First-principles data

Compound	Space group	Theory	Rms displacement along one axis at 298 K (Al) [Å]	Rms displacement along one axis at 298 K (Ge) [Å]	Rms displacement along one axis at 298 K (Te) [Å]
tetragonal Al<sub>2</sub>GeTe	I-42d	r2SCAN+rVV10	0.107	0.100	0.096